Relaxed structures from a DFT study of interstitial H in amorphous In-Al oxide (In:Al = 2:1)

They can include metastable forms and reference structures, such as a clean host or a free molecule. Learned potentials proposed many of the starting structures, and made any amorphous part.

A periodic cell (Al20HIn40O90, charge +1), relaxed in r2SCAN:
151
Lattice="12.325 0 0 0 12.325 0 0 0 12.325" pbc="T T T"
O 10.452 2.335 0.249
O 3.042 2.907 0.217
O 1.891 10.814 0.223
O 8.652 -0.001 0.32
O 11.722 9.694 0.293
In 4.763 5.282 0.362
In 1.697 4.791 0.555
In 2.55 8.454 0.581
O 12.185 5.807 0.739
Al 6.186 8.26 0.698
Al 9.617 3.88 0.824
In 4.776 1.873 0.896
O 7.952 3.078 0.986
O 3.039 6.391 1.125
O 6.684 10.054 1.249
Al 11.296 1.129 1.281
O 3.914 12.092 1.302
O 8.839 5.513 1.437
O 0.63 1.751 1.478
Al 9.324 7.246 1.646
O 11.564 11.777 1.894
O 7.678 7.87 2.017
O 9.641 9.403 2.038
Al 11.249 10.046 2.011
In 8.175 1.099 2.1
O 5.319 4.367 2.152
O 10.683 4.02 2.306
O 5.273 7.764 2.272
In 2.319 11.22 2.345
O 6.075 1.244 2.379
In 5.691 11.504 2.354
In 7.364 4.576 2.481
Al 11.777 5.415 2.548
O 2.598 9.149 2.51
Al 7.989 9.718 2.507
O 1.157 4.503 2.613
O 10.14 1.345 2.767
O 10.691 6.924 2.778
O 3.529 2.343 2.967
O 7.758 11.486 3.123
In 1.458 2.453 3.246
In 3.566 7.112 3.191
O 0.077 9.786 3.305
Al 4.295 3.888 3.49
Al 6.495 7.634 3.567
O 1.548 7.084 3.671
O 1.537 0.134 3.759
O 8.028 2.985 3.814
O 3.368 5.223 3.996
O 7.137 9.217 4.044
O 4.365 11.428 3.976
In 11.569 12.318 3.975
In 10.194 3.099 4.097
O 7.007 5.992 4.051
Al 1.254 8.759 4.122
O 12.072 2.017 4.381
O 12.01 5.332 4.428
Al 1.541 5.355 4.43
In 4.46 1.167 4.548
O 10.056 11.084 4.637
O 5.206 3.187 4.771
In 10.722 7.005 4.878
O 5.039 7.745 4.921
Al 6.846 2.708 5.102
O 2.476 9.696 5.119
O 1.842 3.514 5.247
In 8.114 10.708 5.226
O 9.416 5.289 5.299
In 4.665 9.789 5.3
O 6.448 1.02 5.401
Al 7.697 5.495 5.589
O 0.098 8.35 5.554
In 1.996 11.631 5.71
O 9.461 8.608 5.776
In 11.136 9.95 5.977
O 2.042 6.103 6.069
O 12.283 11.805 6.068
O 3.137 1.014 6.16
O 10.326 2.543 6.198
O 7.247 3.941 6.271
O 6.269 10.778 6.29
In 0.333 2.3 6.354
O 7.279 6.66 6.824
In 2.837 4.412 6.931
Al 6.568 0.192 6.965
In 10.457 4.62 7.032
In 5.221 7.075 7.012
O 8.39 11.992 7.047
O 10.917 6.698 7.165
In 0.696 7.092 7.243
O 0.094 4.122 7.323
O 4.318 9.152 7.361
O 4.731 5.089 7.464
In 8.984 7.686 7.632
In 9.18 1.685 7.733
O 7.115 1.729 7.886
O 2.223 11.336 7.862
O 10.948 10.199 8.031
O 0.743 1.32 8.139
In 6.359 3.799 8.18
O 5.208 12.212 8.174
In 3.07 1.044 8.306
O 9.124 3.754 8.363
O 7.765 9.193 8.383
Al 2.995 9.852 8.37
O 1.656 8.674 8.453
In 12.283 11.778 8.45
In 5.885 10.144 8.623
O 2.496 3.239 8.651
O 1.608 5.984 8.833
In 9.09 10.837 8.807
O 4.934 2.458 9.085
O 10.194 0.478 9.167
O 5.16 7.348 9.194
In 0.6 4.172 9.301
O 8.827 6.611 9.45
Al 9.116 4.842 9.746
O 11.002 5.022 9.721
In 6.272 0.98 9.834
In 3.228 6.815 9.788
O 3.984 10.175 9.84
O 7.238 11.41 9.827
O 7.139 4.663 9.959
Al 0.763 8.825 9.985
O 0.522 10.569 10.187
In 6.965 6.986 10.328
O 11.572 8.062 10.357
O 2.717 0.912 10.492
In 3.699 3.226 10.501
O 7.909 2.054 10.611
O 9.616 10.271 10.817
O 1.976 8.035 11.011
In 9.685 1.049 11.136
O 3.406 5.21 11.067
O 0.861 3.667 11.251
H 4.571 9.067 11.343
In 11.107 6.202 11.362
O 6.991 8.783 11.412
Al 7.423 3.514 11.495
O 9.124 4.407 11.467
Al 10.53 8.974 11.491
In 3.689 11.537 11.484
O 5.383 0.433 11.638
In 7.733 10.682 11.748
O 11.921 0.36 11.777
In 1.27 1.729 11.83
O 5.629 3.421 11.867
Al 0.264 11.055 11.87
O 6.2 6.589 12.247
O 9.83 7.58 12.29
O 4.506 9.023 12.314

A periodic cell (Al20HIn40O90, charge +1), relaxed in HSE06:
151
Lattice="12.325 0 0 0 12.325 0 0 0 12.325" pbc="T T T"
O 4.527 8.971 0.001
O 3.037 2.884 0.222
O 1.879 10.92 0.192
O 10.432 2.332 0.252
O 11.733 9.713 0.288
O 8.64 12.306 0.283
In 4.77 5.257 0.362
In 1.701 4.752 0.588
In 2.605 8.385 0.605
Al 6.2 8.242 0.702
Al 9.594 3.876 0.832
O 12.204 5.776 0.761
In 4.776 1.862 0.877
O 7.94 3.074 1.003
O 3.053 6.344 1.151
O 6.702 10.045 1.234
Al 11.282 1.124 1.281
O 3.943 12.065 1.279
O 8.834 5.509 1.443
O 0.609 1.765 1.48
Al 9.33 7.238 1.652
O 11.565 11.774 1.904
In 8.166 1.085 2.04
O 7.684 7.868 2.02
O 9.646 9.402 2.027
Al 11.254 10.041 2.006
O 5.319 4.385 2.175
O 6.08 1.223 2.338
O 10.662 4.006 2.324
O 5.273 7.778 2.296
In 2.332 11.231 2.296
In 5.696 11.486 2.323
In 7.363 4.586 2.495
O 2.556 9.167 2.476
Al 7.998 9.713 2.5
O 1.155 4.479 2.635
Al 11.764 5.394 2.562
O 10.108 1.317 2.75
O 10.689 6.909 2.783
O 3.525 2.331 2.985
O 7.758 11.49 3.09
In 3.599 7.081 3.229
In 1.453 2.428 3.257
O 0.042 9.768 3.328
Al 4.293 3.872 3.495
Al 6.51 7.654 3.58
O 1.557 0.113 3.731
O 1.598 7.094 3.695
O 8.021 3.027 3.837
O 3.366 5.2 4.03
O 7.167 9.232 4.046
O 4.417 11.424 3.966
In 11.59 12.27 3.973
In 10.17 3.027 4.076
O 7.01 6.009 4.055
Al 1.262 8.768 4.122
O 12.06 1.969 4.379
O 12.017 5.349 4.426
Al 1.535 5.355 4.439
In 4.497 1.151 4.534
O 10.039 11.105 4.671
O 5.204 3.173 4.777
In 10.732 6.999 4.883
O 5.048 7.761 4.938
Al 6.85 2.737 5.122
O 2.505 9.705 5.098
In 8.078 10.818 5.177
O 1.814 3.487 5.26
O 9.406 5.331 5.332
In 4.679 9.799 5.303
O 6.481 1.039 5.394
Al 7.69 5.522 5.598
O 0.118 8.347 5.564
In 2.018 11.629 5.688
O 9.501 8.553 5.773
In 11.117 9.921 5.96
O 12.315 11.726 6.025
O 3.191 0.973 6.148
O 2.005 6.064 6.099
O 10.296 2.556 6.181
In 0.283 2.327 6.346
O 7.227 3.976 6.292
O 6.269 10.817 6.265
O 7.265 6.69 6.824
In 2.855 4.383 6.894
Al 6.575 0.225 6.967
In 10.434 4.637 7.027
In 5.224 7.082 7.029
O 8.38 12.032 7.051
O 10.933 6.695 7.201
In 0.695 7.105 7.256
O 0.038 4.095 7.363
O 4.717 5.094 7.433
O 4.356 9.167 7.374
In 8.977 7.691 7.628
In 9.168 1.711 7.743
O 7.104 1.77 7.884
O 2.246 11.329 7.854
O 10.938 10.235 8.005
O 0.751 1.27 8.053
In 6.318 3.811 8.187
O 5.24 12.221 8.176
In 3.028 1.068 8.277
O 7.786 9.237 8.349
O 9.165 3.757 8.389
Al 3.027 9.858 8.382
In 0.002 11.733 8.397
O 1.687 8.684 8.471
O 2.47 3.259 8.626
In 5.914 10.185 8.605
In 9.096 10.869 8.798
O 1.559 6.036 8.885
O 4.902 2.467 9.086
O 10.159 0.505 9.175
O 5.138 7.299 9.202
In 0.591 4.221 9.31
O 8.792 6.609 9.436
In 6.262 0.988 9.822
Al 9.12 4.853 9.764
O 10.998 5.031 9.796
In 3.219 6.796 9.807
O 4.009 10.198 9.848
O 7.242 11.417 9.848
O 7.121 4.657 9.948
Al 0.801 8.829 10.006
O 0.52 10.573 10.175
In 6.943 6.954 10.34
O 11.617 8.06 10.387
O 2.662 0.946 10.456
In 3.654 3.208 10.499
O 7.877 2.051 10.623
O 9.624 10.237 10.793
O 2.018 8.056 11.035
In 9.66 1.071 11.131
O 3.417 5.192 11.071
O 0.906 3.665 11.237
In 11.15 6.221 11.399
O 7.003 8.748 11.414
H 4.586 9.077 11.364
In 3.646 11.584 11.44
Al 7.407 3.515 11.494
O 9.082 4.394 11.477
Al 10.553 8.972 11.492
O 5.304 0.494 11.585
In 7.766 10.632 11.729
O 11.896 0.372 11.782
In 1.24 1.728 11.835
O 5.623 3.424 11.883
Al 0.252 11.076 11.851
O 6.199 6.568 12.263
O 9.861 7.58 12.303

A periodic cell (Al20HIn40O90, charge -1), relaxed in r2SCAN:
151
Lattice="12.325 0 0 0 12.325 0 0 0 12.325" pbc="T T T"
O 9.791 7.568 0.072
O 1.816 10.866 0.078
O 10.616 2.357 0.238
O 4.306 9.482 0.227
O 8.681 0.034 0.294
In 4.869 5.204 0.337
O 11.716 9.686 0.324
O 3.365 3.413 0.403
Al 5.784 8.521 0.539
In 2.506 8.565 0.595
In 1.792 4.866 0.711
O 12.173 5.694 0.785
In 4.751 1.901 0.891
Al 9.71 3.828 0.877
O 8.105 2.997 1.076
O 3.118 6.494 1.069
O 6.751 9.972 1.226
Al 11.39 1.068 1.277
O 0.755 1.734 1.306
O 3.764 12.243 1.305
O 8.832 5.437 1.478
Al 9.329 7.109 1.74
O 9.591 9.756 1.92
O 11.875 11.754 2.014
In 8.152 1.067 2.082
Al 11.252 10.073 2.05
In 2.03 11.43 2.147
O 5.391 4.482 2.247
In 5.56 11.449 2.193
O 5.327 7.908 2.304
O 6.026 1.204 2.372
O 10.706 3.982 2.389
O 7.943 7.879 2.446
O 2.165 9.347 2.47
In 7.402 4.51 2.579
Al 11.806 5.372 2.605
Al 7.994 9.733 2.589
O 10.188 1.254 2.71
O 1.17 4.485 2.678
O 10.752 6.885 2.781
O 3.551 2.37 2.984
O 7.651 11.544 3.052
In 1.479 2.415 3.204
In 3.645 7.108 3.173
Al 4.344 3.886 3.515
O 1.625 7.1 3.643
Al 6.559 7.686 3.636
O 12.061 9.663 3.558
O 1.543 0.224 3.776
O 8.031 2.894 3.885
O 4.429 11.398 3.939
O 3.401 5.228 3.972
In 11.484 0.006 4.065
In 10.165 3.042 4.148
O 7.002 5.977 4.124
Al 1.22 8.775 4.097
O 6.986 9.387 4.123
O 12.065 2.045 4.372
Al 1.604 5.357 4.447
In 4.51 1.113 4.491
O 12.07 5.335 4.466
O 5.243 3.146 4.789
O 9.854 11.229 4.75
In 10.76 6.931 4.901
O 5.07 7.719 4.919
O 2.49 9.661 5.091
Al 6.859 2.678 5.207
In 7.831 11.134 5.168
O 1.894 3.533 5.253
O 9.432 5.181 5.271
In 4.712 9.789 5.296
O 6.492 0.978 5.476
Al 7.722 5.473 5.634
O 0.13 8.268 5.614
In 2.02 11.599 5.644
O 9.477 8.393 5.701
In 11.014 9.846 5.79
O 12.271 11.631 5.962
O 3.173 0.956 6.104
O 2.092 6.114 6.059
O 10.292 2.476 6.235
In 0.434 2.342 6.316
O 7.264 3.931 6.35
O 6.124 10.892 6.38
O 7.334 6.614 6.896
In 2.84 4.461 7.012
In 10.434 4.552 7.034
In 5.269 7.105 6.992
Al 6.394 0.21 7.141
O 8.268 12.069 7.136
O 10.915 6.61 7.241
O 0.082 4.12 7.317
In 0.705 7.026 7.255
O 4.3 9.071 7.327
O 4.756 5.138 7.474
In 9.038 7.683 7.669
In 9.098 1.678 7.799
O 2.152 11.248 7.788
O 10.819 10.127 7.895
O 0.769 1.167 7.955
O 7.019 1.792 7.965
O 5 0.105 8.306
In 3.025 0.973 8.301
In 6.322 3.863 8.287
O 7.771 9.166 8.349
Al 2.994 9.811 8.282
In 12.214 11.664 8.257
O 9.175 3.748 8.451
O 1.676 8.59 8.496
O 2.466 3.123 8.562
O 1.704 5.87 8.79
In 9.013 10.832 8.769
O 10.182 0.413 9.147
O 5.254 7.479 9.171
In 5.878 9.723 9.152
In 0.524 4.085 9.316
O 4.99 2.664 9.368
O 8.853 6.653 9.558
Al 9.16 4.873 9.812
O 11.038 5.063 9.81
In 3.236 6.917 9.768
O 3.878 10.174 9.78
O 7.159 11.426 9.793
In 6.189 1.032 9.93
H 12.142 2.297 10.025
O 7.219 4.697 10.048
Al 0.73 8.799 9.992
O 0.401 10.538 10.093
In 6.947 6.926 10.409
O 11.526 8.077 10.433
In 3.474 3.343 10.525
O 2.691 1.032 10.605
O 7.971 2.03 10.608
O 3.968 5.349 10.787
O 9.514 10.193 10.819
In 9.753 1.058 11.125
O 1.902 7.99 11.051
O 6.636 8.988 11.149
O 1.38 3.907 11.206
In 11.135 6.24 11.439
In 0.891 1.822 11.494
O 9.198 4.374 11.528
In 3.714 11.429 11.529
Al 7.544 3.462 11.557
Al 10.46 8.973 11.58
O 5.452 0.303 11.75
In 7.695 10.758 11.752
Al 0.198 11.003 11.772
O 11.734 0.229 11.86
O 5.86 3.385 12.049
O 6.123 6.811 12.321

A periodic cell (Al20HIn40O90, charge -1), relaxed in HSE06:
151
Lattice="12.325 0 0 0 12.325 0 0 0 12.325" pbc="T T T"
O 9.826 7.561 0.075
O 1.824 10.906 0.079
O 10.588 2.351 0.242
O 4.312 9.45 0.186
O 8.675 0.019 0.271
In 4.858 5.192 0.343
O 11.725 9.699 0.317
O 3.368 3.378 0.399
Al 5.794 8.514 0.542
In 2.55 8.511 0.604
In 1.794 4.818 0.739
O 12.198 5.689 0.811
In 4.769 1.885 0.861
Al 9.689 3.825 0.885
O 8.1 2.99 1.096
O 3.112 6.452 1.088
O 6.741 9.99 1.218
Al 11.383 1.073 1.271
O 0.734 1.763 1.299
O 3.807 12.198 1.314
O 8.819 5.433 1.477
Al 9.326 7.101 1.734
O 9.593 9.748 1.908
In 8.16 1.051 2.044
Al 11.252 10.077 2.038
O 11.845 11.763 2.005
In 2.081 11.394 2.147
In 5.588 11.461 2.23
O 6.051 1.203 2.327
O 5.379 4.501 2.264
O 5.312 7.914 2.305
O 10.689 3.979 2.4
O 7.925 7.882 2.398
O 2.168 9.326 2.44
In 7.39 4.51 2.579
Al 11.795 5.362 2.618
Al 7.997 9.731 2.572
O 10.171 1.25 2.713
O 1.162 4.458 2.697
O 10.733 6.874 2.791
O 3.542 2.352 3.008
O 7.666 11.544 3.05
In 1.471 2.389 3.208
In 3.663 7.074 3.195
Al 4.333 3.873 3.515
O 12.074 9.662 3.533
Al 6.561 7.696 3.62
O 1.544 0.196 3.742
O 1.651 7.099 3.654
O 8.026 2.946 3.912
O 3.392 5.21 3.993
O 4.451 11.413 3.956
In 11.493 12.301 4.049
In 10.155 2.992 4.129
O 7.011 5.997 4.112
Al 1.225 8.772 4.084
O 7.021 9.38 4.109
O 12.064 2.009 4.381
In 4.505 1.122 4.522
Al 1.593 5.349 4.456
O 12.067 5.349 4.465
O 5.232 3.15 4.795
O 9.864 11.22 4.759
In 10.76 6.937 4.906
O 5.072 7.737 4.914
O 2.498 9.677 5.059
Al 6.851 2.709 5.221
In 7.845 11.126 5.161
O 1.872 3.527 5.275
O 9.423 5.233 5.308
In 4.708 9.796 5.301
O 6.488 1.009 5.468
Al 7.711 5.502 5.633
O 0.13 8.277 5.608
In 2.013 11.594 5.629
O 9.501 8.394 5.729
In 11.019 9.846 5.804
O 12.282 11.609 5.941
O 3.15 0.942 6.095
O 2.06 6.1 6.073
O 10.266 2.497 6.217
In 0.41 2.351 6.321
O 6.13 10.913 6.338
O 7.234 3.973 6.363
O 7.312 6.651 6.882
In 2.827 4.462 7.012
In 10.426 4.567 7.027
In 5.26 7.115 6.991
Al 6.4 0.225 7.117
O 8.262 12.084 7.129
O 0.049 4.094 7.349
O 10.928 6.619 7.264
In 0.701 7.044 7.259
O 4.305 9.062 7.315
O 4.729 5.162 7.481
In 9.021 7.679 7.672
In 9.094 1.697 7.796
O 2.163 11.236 7.778
O 0.765 1.144 7.923
O 10.82 10.175 7.893
O 7.026 1.815 7.951
In 12.25 11.643 8.248
O 4.999 0.157 8.266
In 3.009 0.974 8.286
In 6.296 3.874 8.288
O 7.783 9.188 8.345
Al 3.019 9.812 8.283
O 9.216 3.752 8.465
O 1.693 8.595 8.504
O 2.464 3.125 8.552
O 1.69 5.882 8.796
In 9.008 10.858 8.763
O 10.137 0.437 9.158
O 5.247 7.476 9.186
In 5.907 9.689 9.206
In 0.519 4.105 9.331
O 5.002 2.69 9.391
O 8.828 6.648 9.546
Al 9.171 4.878 9.824
In 3.238 6.887 9.772
O 3.918 10.203 9.761
O 7.146 11.412 9.822
In 6.183 1.031 9.899
O 11.043 5.074 9.866
H 12.136 2.309 10.027
O 7.216 4.695 10.034
Al 0.767 8.806 10.009
O 0.419 10.54 10.099
In 6.934 6.889 10.419
In 3.457 3.326 10.52
O 11.572 8.071 10.453
O 2.661 1.047 10.577
O 7.942 2.02 10.621
O 3.947 5.327 10.8
O 9.528 10.164 10.801
In 9.734 1.076 11.124
O 1.945 7.997 11.052
O 1.379 3.904 11.215
O 6.675 8.957 11.164
In 0.885 1.82 11.486
Al 7.534 3.463 11.549
O 9.172 4.36 11.534
In 11.184 6.251 11.472
In 3.715 11.419 11.53
Al 10.486 8.968 11.574
O 5.372 0.37 11.693
In 7.74 10.716 11.751
Al 0.208 11.02 11.776
O 11.734 0.241 11.851
O 5.873 3.413 12.081
O 6.096 6.802 12.314

A periodic cell (Al20In40O90), relaxed in r2SCAN:
150
Lattice="12.325 0 0 0 12.325 0 0 0 12.325" pbc="T T T"
O 9.819 7.585 0.007
O 10.508 2.367 0.247
O 4.31 9.437 0.2
O 1.861 10.96 0.208
O 8.718 0.042 0.295
O 3.131 2.934 0.253
O 11.732 9.727 0.289
In 4.873 5.318 0.367
In 1.799 4.772 0.531
Al 5.81 8.53 0.515
In 2.529 8.489 0.604
O 12.245 5.708 0.676
In 4.845 1.877 0.877
Al 9.675 3.891 0.856
O 8.025 3.086 1.038
O 3.107 6.426 1.127
O 6.797 9.954 1.197
Al 11.341 1.144 1.27
O 3.925 12.207 1.283
O 0.672 1.787 1.462
O 8.871 5.513 1.474
Al 9.4 7.223 1.724
O 11.628 11.8 1.923
O 9.665 9.496 1.973
Al 11.273 10.079 2.022
In 8.202 1.133 2.066
O 5.37 4.448 2.202
In 5.707 11.467 2.24
O 10.737 4.019 2.328
O 5.332 7.848 2.257
In 2.369 11.282 2.305
O 6.099 1.232 2.388
O 7.92 7.83 2.438
Al 11.876 5.379 2.525
O 2.396 9.2 2.527
O 1.24 4.503 2.591
In 7.413 4.595 2.553
Al 8.032 9.677 2.558
O 10.845 6.908 2.737
O 10.169 1.362 2.759
O 3.573 2.359 2.974
O 7.76 11.521 3.007
In 3.634 7.114 3.19
In 1.497 2.439 3.255
Al 4.346 3.888 3.508
O 12.241 9.755 3.459
Al 6.541 7.677 3.608
O 1.53 0.145 3.726
O 1.621 7.08 3.707
O 8.041 2.967 3.846
O 4.388 11.401 3.88
In 11.519 0.005 3.995
O 3.428 5.226 4.036
In 10.213 3.113 4.123
O 6.96 5.975 4.127
Al 1.26 8.767 4.118
O 6.962 9.396 4.069
O 12.089 2.026 4.397
O 12.082 5.29 4.417
In 4.503 1.121 4.509
Al 1.604 5.355 4.451
O 9.927 11.162 4.676
O 5.218 3.162 4.817
In 10.803 6.933 4.859
O 5.061 7.733 4.908
Al 6.867 2.693 5.147
O 2.515 9.683 5.112
In 7.915 11.074 5.135
O 1.885 3.496 5.223
O 9.453 5.22 5.261
In 4.729 9.8 5.284
O 6.497 0.99 5.426
Al 7.737 5.479 5.611
O 0.146 8.307 5.597
In 1.978 11.608 5.649
O 9.524 8.422 5.684
In 11.062 9.886 5.845
O 12.252 11.743 6.012
O 3.117 0.99 6.084
O 2.087 6.034 6.118
O 10.315 2.512 6.221
O 7.295 3.926 6.302
O 6.174 10.891 6.317
In 0.395 2.292 6.357
In 3.026 4.332 6.817
O 7.345 6.611 6.884
In 10.441 4.571 7.045
In 5.276 7.095 6.985
Al 6.449 0.205 7.082
O 8.333 12.042 7.072
O 10.955 6.62 7.207
O 0.079 4.092 7.312
In 0.736 7.049 7.261
O 4.356 9.089 7.339
O 4.819 5.116 7.462
In 9.068 7.674 7.624
In 9.138 1.666 7.741
O 2.167 11.281 7.783
O 7.078 1.761 7.923
O 10.87 10.158 7.935
O 0.746 1.258 8.122
O 5.032 0.111 8.226
In 6.454 3.863 8.248
In 3.047 0.952 8.282
Al 3.012 9.831 8.267
O 9.101 3.768 8.411
O 7.787 9.127 8.352
In 12.237 11.714 8.352
O 2.555 3.173 8.511
O 1.677 8.648 8.468
In 9.036 10.821 8.758
O 1.608 6.006 8.921
In 5.889 9.743 9.088
O 10.191 0.457 9.153
O 5.22 7.393 9.194
O 5.082 2.69 9.308
In 0.639 4.166 9.254
O 8.915 6.649 9.517
O 7.185 11.434 9.696
Al 9.167 4.864 9.795
O 11.052 4.978 9.778
In 3.247 6.899 9.813
O 3.914 10.175 9.754
In 6.212 1.018 9.871
O 7.2 4.752 10.048
Al 0.758 8.838 9.984
O 0.471 10.579 10.149
In 7.031 7.006 10.355
O 11.548 8.108 10.383
O 2.871 0.89 10.527
In 3.557 3.277 10.465
O 7.925 2.067 10.627
O 9.5 10.228 10.815
O 1.939 8.047 11.046
In 9.74 1.098 11.113
O 1.169 3.564 11.118
O 3.504 5.277 11.076
O 6.632 9.031 11.101
In 11.136 6.253 11.357
Al 7.485 3.521 11.541
O 9.172 4.417 11.51
Al 10.487 9.009 11.534
In 3.808 11.352 11.537
O 5.603 0.215 11.725
In 7.644 10.841 11.704
O 11.923 0.387 11.78
Al 0.256 11.08 11.833
In 1.408 1.618 11.868
O 5.738 3.465 11.99
O 6.127 6.841 12.231

A periodic cell (Al20HIn40O90, charge +1), relaxed in r2SCAN:
151
Lattice="12.325 0 0 0 12.325 0 0 0 12.325" pbc="T T T"
O 9.807 7.556 0.024
O 10.464 2.353 0.234
O 4.372 9.352 0.214
O 3.056 2.97 0.278
O 11.673 9.722 0.293
O 1.878 10.825 0.26
O 8.713 12.32 0.265
In 4.859 5.39 0.375
In 1.786 4.791 0.549
In 2.497 8.519 0.622
O 12.263 5.747 0.703
Al 9.626 3.888 0.843
Al 5.747 8.41 0.824
O 7.968 3.08 1.037
In 4.739 2.112 1.114
O 6.83 9.832 1.101
O 3.868 0.011 1.179
O 3.112 6.45 1.174
Al 11.321 1.131 1.258
O 0.646 1.782 1.478
O 8.831 5.507 1.489
Al 9.375 7.228 1.745
O 11.595 11.777 1.914
In 8.21 1.111 2.019
O 9.651 9.395 2.03
Al 11.24 10.053 2.037
In 5.711 11.517 1.963
O 5.316 4.388 2.189
O 10.723 4.014 2.293
O 6.094 1.236 2.379
O 5.3 7.739 2.388
In 2.46 11.27 2.352
Al 11.855 5.375 2.532
O 7.849 7.784 2.453
O 1.228 4.51 2.623
In 7.389 4.581 2.572
O 2.449 9.168 2.573
Al 8.001 9.637 2.552
O 10.15 1.352 2.742
O 10.819 6.886 2.753
O 7.702 11.475 2.92
O 3.56 2.39 3.013
In 1.468 2.436 3.264
In 3.549 7.11 3.26
O 12.245 9.756 3.457
Al 4.336 3.915 3.586
O 1.578 0.158 3.734
Al 6.537 7.637 3.712
O 4.453 11.364 3.716
O 8.055 2.964 3.833
O 1.553 7.072 3.763
In 11.523 12.316 3.973
In 10.21 3.118 4.098
O 3.395 5.225 4.116
O 6.949 9.375 4.098
O 6.896 5.919 4.163
Al 1.239 8.778 4.158
O 12.058 2.008 4.381
O 12.03 5.252 4.439
In 4.57 1.065 4.455
Al 1.547 5.332 4.493
O 9.917 11.151 4.628
O 5.258 3.113 4.797
In 10.779 6.932 4.865
O 5.022 7.724 4.95
Al 6.905 2.675 5.139
O 2.517 9.727 5.108
In 7.908 11.097 5.087
O 1.835 3.453 5.248
In 4.724 9.812 5.222
O 9.409 5.24 5.274
O 6.556 0.957 5.384
Al 7.695 5.451 5.646
O 0.134 8.327 5.631
O 9.515 8.434 5.655
In 1.977 11.647 5.685
In 11.045 9.902 5.842
O 12.245 11.773 5.996
O 3.283 0.911 6.112
O 10.294 2.524 6.214
O 2.023 6.008 6.172
O 7.314 3.882 6.322
O 6.162 10.9 6.337
In 0.286 2.277 6.361
In 2.943 4.285 6.849
O 7.266 6.608 6.885
In 5.171 7.028 6.982
O 8.365 12.077 7.007
Al 6.513 0.252 7.061
In 10.393 4.58 7.051
O 10.897 6.627 7.213
O 0.026 4.071 7.343
O 4.804 4.989 7.338
In 0.665 7.046 7.296
O 4.346 9.126 7.314
In 9.002 7.68 7.581
In 9.132 1.682 7.751
O 2.175 11.281 7.815
O 7.057 1.765 7.932
O 10.947 10.171 7.938
O 0.791 1.257 8.096
In 6.377 3.805 8.236
O 7.811 9.242 8.168
In 3.091 0.963 8.306
Al 2.996 9.808 8.299
O 5.115 12.306 8.259
O 9.087 3.759 8.443
In 12.289 11.723 8.38
O 1.673 8.622 8.505
O 2.523 3.187 8.582
In 5.905 10.141 8.595
In 9.117 10.826 8.717
O 1.442 6.005 8.991
O 5.021 7.163 9.128
O 10.216 0.481 9.153
O 4.995 2.548 9.295
In 0.556 4.127 9.289
O 8.778 6.66 9.476
O 7.332 11.546 9.578
O 3.94 10.153 9.749
Al 9.111 4.891 9.805
O 10.982 5.009 9.809
In 3.101 6.865 9.832
In 6.214 0.975 9.936
O 7.099 4.721 10.028
Al 0.72 8.843 10.003
In 6.845 6.959 10.192
O 0.481 10.586 10.188
O 11.502 8.12 10.374
In 3.557 3.286 10.503
O 2.889 0.868 10.557
O 6.431 9.125 10.603
O 7.86 2.059 10.664
O 9.383 10.125 10.792
H 5.497 9.123 10.894
In 9.7 1.093 11.101
O 1.103 3.555 11.148
O 3.439 5.275 11.134
O 1.872 8.041 11.091
In 11.167 6.271 11.377
Al 7.426 3.525 11.547
O 9.08 4.412 11.509
Al 10.436 8.987 11.541
In 3.772 11.333 11.5
In 7.56 10.849 11.599
O 5.757 12.137 11.721
O 11.949 0.371 11.804
In 1.393 1.623 11.884
Al 0.263 11.056 11.886
O 5.657 3.481 11.984
O 6.1 6.951 12.178
